Computed values

| formula | space group | system | theory | remark | result |
|---|---|---|---|---|---|
| O vacancy in the vicinity of the a-HfO₂/a-La₂O₃ interface | - | distance to interface 1 = 0.5 Å, in a-HfO₂, nearest neighbors 2 × Hf, 2 × La | HSE06 hybrid DFT | one site in one model | net spin moment (charge state +1) 1 μB; shortest distance across the vacancy, Hf-Hf (charge state +1) 3.53 Å; largest Hirshfeld spin of one atom, on Hf (charge state +1) 0.32 μB |
| low-density amorphous InGaZnO₄ (5.24 g/cm³) | - | In atom (neighbours O at 2.01, 2.05, 2.18 and 2.28 Å; nearest metal Ga at 2.94 Å; 5.08 Å from the defect) at an O vacancy holding one H (charge 0; as H on metal; the missing O was bonded to 2 Ga and 1 Zn; nearest metals Ga at 1.7 Å, Zn at 2.0 Å, Ga at 2.3 Å, Zn at 3.0 Å and Zn at 3.4 Å) | HSE06 on r2SCAN geometries | a learned potential made the glass; it may ionize in a larger cell; this form is never the stable one in HSE06 | net s spin on the atom (in its PAW sphere) 0.059 electrons; net p spin on the atom (in its PAW sphere) 0.055 electrons; net d spin on the atom (in its PAW sphere) 0.021 electrons |
| bare zinc-blende ZnS(110) | - | recoil ejection of S from the surface, S atom 2.05 Å below the topmost atom, with 4 S-Zn bonds to the surface, 10.14 eV recoil along the outward surface normal, 1.22 nm² cell, 0 K, single trajectory | r2SCAN molecular dynamics | - | kinetic energy of the S along the normal (at 7.01 fs) 9.08 eV; kinetic energy of the S along the normal (at 14.68 fs) 6.86 eV; kinetic energy of the S along the normal (at 23.01 fs) 5.28 eV; kinetic energy of the S along the normal (at 32.09 fs) 3.86 eV; kinetic energy of the S along the normal (at 43.26 fs) 2.64 eV; kinetic energy of the S along the normal (at 56.77 fs) 2.20 eV |
| substitutionally Al-doped MgZnO₂ (Pmc21, 12.5% of Zn sites, 2.6×10²¹ cm⁻³) | - | non-SOC calculation, ordered alloy host at its undoped r2SCAN lattice constants, periodic neutral impurity array | HSE06 on r2SCAN geometries | not checked against measurements | Fermi level above the conduction band edge 1.662 eV |
| bare TiN (100) substrate | - | O atom (in C9H21O3Ti; bonded to C and Ti, and to Ti of the surface; one of 3 alike) of the adsorbed product of the step Ti(OiPr)4 → Ti(OiPr)3* + OiPr*, adsorption density 0.86 nm⁻² | r2SCAN+rVV10 | not fully relaxed in its magnetic state; the product may have lower forms | bond length O-C 1.42 Å; bond length O-Ti 1.90 Å; bond length O-Ti (to the surface) 2.07 Å; height above the adsorbate-free surface's top heavy atom 2.1 Å |
| Si3Ge (P-4m2) with Tl on 3.12% of the Ge sites (3.8×10²⁰ cm⁻³) | - | ordered alloy, periodic array of neutral dopants, at the undoped r2SCAN lattice, no spin-orbit coupling | TASK on r2SCAN geometries | the same calculation in HSE06 missed its lab check | optical effective mass of the holes 0.325 m_e; unscreened plasma energy 1.26 eV |
| low-cristobalite SiO₂(101) (single-silanol coverage: 4.9 nm⁻²) | - | band of the antisymmetric C-H stretch of CH3 bonded to Si (6 modes per cell) at the reacting site before the step O-SiMe3* + Al2Me6 → O-Al2Me5* + SiMe4 (earlier: SiMe3(NMe2) binds at O-H and loses NMe2 as HNMe2), cell area 1.6 nm² | GGA-PBEsol | such values missed their lab check in r2SCAN+rVV10 | harmonic wavenumber (intensity-weighted mean) 3036 cm-1 |
| CH3N(CH3)CH2C(CH3)O adsorbed on Al/Ni-terminated NiAl(110) precovered with 6.4 O per nm² | - | 0.94 nm² cell | rev-vdW-DF2 | this method missed its lab check on clean surfaces; the surface itself rearranges; the layer rearranges into a higher form than its reference, and a lower one may exist; the search may have missed a lower arrangement of the layer | adsorption energy (negative if bound) -2.03 eV; change in adsorption energy from the clean surface (positive if weaker) -0.44 eV |
| gas-phase protolysis PtH(MeCp)(CH3)2 + H2 → PtH2(MeCp)(CH3) + CH4 | - | - | ωB97M-V//ωB97X-D3(BJ) | this method missed its lab check on transition metals' reaction enthalpies | reaction enthalpy at 298 K -80.1 kJ/mol; Gibbs energy of reaction at 100 °C and 1 bar -85.5 kJ/mol; Gibbs energy of reaction at 200 °C and 1 bar -86.7 kJ/mol; Gibbs energy of reaction at 300 °C and 1 bar -87.5 kJ/mol; Gibbs energy of reaction at 400 °C and 1 bar -88.2 kJ/mol |
| hydrogenated amorphous SiC with 42 atomic percent hydrogen (simulated as Si₄₀C₄₄H₆₀) | - | reaction Si-CH3 + H2S → Si-SH + CH4 of one molecule with one Si-CH3 bond, for cleavage of one typical Si–C bond of length 1.86 Å, Si center bound to 4 C, departing C bound to 3 H and 1 Si, angles at C of 107°, 113° and 114° to the bond | r2SCAN+rVV10 | this method missed its lab check on reaction energies; the glass is a bond-switching model | free energy of reaction (each gas at 1 bar, with the by-product removed to the gas, 25 °C) -0.75 eV; free energy of reaction (each gas at 1 bar, with the by-product removed to the gas, 400 °C) -0.69 eV; free energy of reaction (each gas at 1 bar, with the by-product removed to the gas, 900 °C) -0.60 eV |
| CH₃-passivated Si(111) surface with every top Si atom bonded to one CH₃ | - | one impact of a neutral 50 eV Ar atom, normal incidence at 0 K, aimed 0.1 Å off the highest Si, the path missing an H 2.3 Å above the top by 0.96 Å and a second H 2.3 Å above the top by 0.99 Å | RPBE on r2SCAN geometries | not checked against measurements; a longer run might end differently; one trajectory, not a mean | lasting energy change (of the relaxed slab holding the Ar and whatever left it, at rest, over the untouched slab and the free projectile) 11.63 eV |
| amorphous In-Ga oxide (In:Ga = 3:1) | - | In atom (bonded to 6 O; 2.96 Å from the defect) at interstitial H (charge -1; as a hydroxyl; nearest metals In at 2.5 Å, In at 2.5 Å, In at 2.8 Å, In at 3.0 Å and In at 3.3 Å) | r2SCAN meta-GGA | not checked against measurements; a learned potential made the glass; it may ionize in a larger cell; metals trap two of the electrons, and in HSE06 such forms are almost never as stable as charge +1; includes a lasting rearrangement of the glass; without the cell's charged background, about 0.2 eV higher per unit of positive charge; with the core hole its sign may differ | initial-state In 1s binding-energy shift (relative to its element's mean in the defect-free film) -0.04 eV; initial-state In 1s binding-energy shift (relative to the same atom without the defect) 0.02 eV |
| monoclinic HfO₂ | - | F–Si defect pair (F_O–Si_Hf), charge 0, spin 1/2, on the O site with 3 Hf at a mean 2.08 Å, about C1 symmetry, nucleus: Hf with 7 O at 2.03 to 2.24 Å, 3.48 Å from the atom with the most spin | PBEsol on HSE06 geometries | the isotropic part lacks core polarization | isotropic ¹⁷⁷Hf hyperfine coupling a 10.7 MHz; axial ¹⁷⁷Hf hyperfine coupling b (A∥ = a + 2b) 0.87 MHz |
| clean Cu(111) | - | C atom (bonded to 3 H and C; one of 3 alike) of intact adsorbed tBuOH, adsorption density 1.14 nm⁻² | PBEsol ΔSCF on r2SCAN+rVV10 geometries | its lab check passed, but had no case like this; the hole is probably overscreened in this small cell | core-level C 1s binding energy (from the Fermi level, calibrated to one measured line) 284.78 eV |
| intermediate 1 in the scission of the Ge-O bond of GeO (cluster model Ge(OH)-OGeOH) by HCl in an aqueous medium | - | 3 further explicit waters, etchant at 1 mol/L, its parts already together, associative path; at this point: adduct | B3LYP-D4/C-PCM | - | Ge-O distance (bond to the leaving group) 1.837 Å |
| reaction Rh(CH2CHCH2)(CO)2* → Rh(CO)2* + CH2CHCH2* on Si-terminated MnP-type RhSi(011) (axes b < a < c) precovered with 3.8 CH2CHCH2 per nm² | - | surface cell area 1.58 nm² | rev-vdW-DF2 | this method missed its lab check on clean surfaces' barriers; the layer has a lower arrangement that the search missed; the saddle has no imaginary mode on a rigid slab; the surface itself rearranges; any barrier to entering the layer is left out | energy of the transition state relative to the gas-phase reactant -1.26 eV |
| HCOO adsorbed on a (111) iridium surface already carrying 1.2 ethylcyclopentadienyl ligands per square nanometer | - | surface cell area 1.61 nm² | rev-vdW-DF2 | - | shortest bond from adsorbate O to surface Ir 2.13 Å; O-C bond length within the adsorbate 1.27 Å; C-H bond length within the adsorbate 1.11 Å |
| N vacancy near the interface of SiO2 on Si3N4 (model 2) | - | 3-coordinated site (all Si) in a-SiO₂, 0.4 Å away from interface 2, EF at the top of the a-Si₃N₄ valence band, μ set by molecular N₂ | HISS | one site in one model; includes a wider rearrangement of the stack; the defect moves or rebonds away from this site; not checked against measurements | formation energy (charge +1) 0.60 eV |
| isolated Cu_ad on pseudomorphic Cu_2ML/Mo(110) | - | - | GGA-PBEsol | not checked against measurements; it may sink or react before it hops; the adatom is partly embedded, or the surface buckles under it; the added element's arrangement is assumed | hopping diffusion barrier in the easiest direction 0.208 eV; hopping diffusion barrier in the second easiest direction 0.288 eV |
| β-Si₃N₄ | - | Ti–H defect pair (Ti_Si–Hᵢ), μ_tot(q = 0) = 1 μB, μ_tot(q = -1) = 0 μB, q = -1 in a metastable atomic configuration | HISS | a lower electronic state was found; such values missed their lab check | relaxation energy (charge 0, from the geometry of charge -1) 1.00 eV; Huang Rhys factor (charge 0, from the geometry of charge -1) 19; effective phonon energy (charge 0, along the 0/-1 configuration coordinate) 45 meV; relaxation energy (charge -1, from the geometry of charge 0) 0.79 eV; Huang Rhys factor (charge -1, from the geometry of charge 0) 15; effective phonon energy (charge -1, along the 0/-1 configuration coordinate) 44 meV |
| Co-for-Ni substitution at the (011) twin boundary of MnP-structure NiSi | - | 3.01 solutes per nm² of boundary | LAK + Landauer transport | the same calculation in r2SCAN missed its lab check on pure metals' clean boundaries; the solute hardly binds there; the solute's site lies off the boundary plane; may not be converged | specific resistance added to the clean boundary's 1.25 fΩ m²; specific resistance 3.14 fΩ m²; mean electron reflection probability 63.7 %; Landauer conductance per area 0.2030 ×10¹⁵ S/m² |
| wurtzite AlN | #186 | Al-site W, spin magnetic moments of 3 and 4 μB in charge states 0 and -1, respectively | r2SCAN meta-GGA | the spin is unsure; such values missed their lab check | emission width at 0 K (hole capture at charge -1) 0.46 eV |
| GaN (P63mc) with Zr on 6.25% of the Ga sites (2.7×10²¹ cm⁻³) | - | periodic array of neutral dopants, at the undoped r2SCAN lattice, no spin-orbit coupling | TASK on r2SCAN geometries | not checked against measurements; dopant states pin the Fermi level, so the carrier count is an estimate | mean energy of the second-lowest majority-spin Zr d level in the conduction band (above the valence band edge) 5.00 eV; bottom of the second-lowest majority-spin Zr d level in the conduction band (above the valence band edge) 4.94 eV; top of the second-lowest majority-spin Zr d level in the conduction band (above the valence band edge) 5.11 eV; filling of the second-lowest majority-spin Zr d level in the conduction band 0.0 %; share on Zr of the second-lowest majority-spin Zr d level in the conduction band 71 % |
| α-GaN | - | Li–Sc defect pair (Li_Ga–Sc_Ga), charge 0, spin 1, about Cs symmetry, nucleus: Ga with 4 N at 1.89 to 1.97 Å, 3.29 Å from the atom with the most spin, mean of 2 alike | DD-PBE0 on HSE06 geometries | - | quadrupole coupling eQVzz/h of ⁶⁹Ga -14.0 MHz; net spin on the atom (in its Voronoi cell) -0.001 electrons |
| diamond-cubic Ge | Fd-3m | Al on Ge's site next to Bi on Ge's site, at the measured lattice, charge 0, C3v symmetry | HSE06 hybrid DFT | - | mean distance from Al to 3 Ge neighbours (for the defect's Al, 64-site cell, one k-point) 2.414 Å |
| thermal ALD of Ti5Si3 on Si/Ti-terminated Ti5Si3(0001) from Ti(CH3)2Cp2, then SiH4, then H2 | - | doses: 10 Pa for 2 s then 100 Pa for 10 s then 100 Pa for 10 s, with 5 s purges | a mean-field microkinetic model on r2SCAN+rVV10//rev-vdW-DF2 (worse than guessing on published processes) | this model missed its lab check; the model has no sink for the precursor's carbon, so any that stays limits growth; saturation is unsure, as dense layers rebuild the surface; no growth of Ti5Si3, with solid SiC favoured; that may be false, as this functional puts deposition too far uphill | net Si growth per cycle (300 °C) 0.00 atoms/nm²; net Ti growth per cycle (300 °C) 0.00 atoms/nm²; net Si growth per cycle (400 °C) 0.00 atoms/nm²; net Ti growth per cycle (400 °C) 0.00 atoms/nm² |
| hexagonal Al₀.₇₅Sc₀.₂₅N (layered, basal planes fixed flat) with site occupancies of 2.08% Ca (cation) and 2.08% O (anion) | - | fully relaxed, single Al₃₅Sc₁₂CaN₄₇O SQS | r2SCAN+rVV10 | - | volume per cation site 21.44 Å³; c/a ratio 1.253 |
| gaseous MnOCl | - | name: chlorooxomanganese | binary-encounter-Bethe (BEB) theory on G0W0 levels//ωB97X-D3(BJ) | not checked against measurements; spin-contaminated | peak total electron-impact ionization cross section 8.41 Å²; electron energy at the peak of the ionization cross section 84 eV |
| amorphous sp²-BN | - | reaction B-N + HCl → B-Cl + H-N of one molecule with one B-N bond, one representative bond, d(B–N) = 1.46 Å, forming ∠B–N–B = 121° and 129°, attacked B bound to 3 N, leaving N to 3 B | PBE0-D3(BJ) on r2SCAN+rVV10 geometries | the same calculation in r2SCAN+rVV10 missed its lab check on reaction energies; the glass is a bond-switching model; the molecule splits at another bond first | reaction energy (from the free gas and the empty glass, negative if favourable) 0.07 eV |
| In-doped wurtzite CdSe (P6₃mc) with 6.25% of the Cd sites replaced by In (1.1×10²¹ cm⁻³) | - | periodic doping, neutral charge state, lattice vectors held at pristine r2SCAN+rVV10 values, SOC off | r2SCAN meta-GGA | not checked against measurements | Fermi level above the conduction band edge (undoped host with as many electrons in rigid bands) 1.498 eV; density of states at the Fermi level (undoped host with as many electrons in rigid bands) 2.2e+21 per eV per cm³ |
| bixbyite In₂O₃ | #206 | Mo–vacancy defect pair (Mo_In–V_In), In sites: CN = 6 to O, d_avg = 2.18 Å, and CN = 6 to O, d_avg = 2.19 Å, M = 1 μB (q = +1), 0 μB (q = 0) | r2SCAN meta-GGA | one charge is never the lowest (negative U); such energies were too low in their lab check | vertical emission energy if radiative (electron capture at charge +1) 0.43 eV |
| an O vacancy in amorphous In-Al oxide (In:Al = 2:1) | - | Fermi level at the conduction band minimum, against ½O2 | HISS | a learned potential made the glass; not checked against measurements | standard deviation over sites of the formation energy (charge +2) 0.67 eV |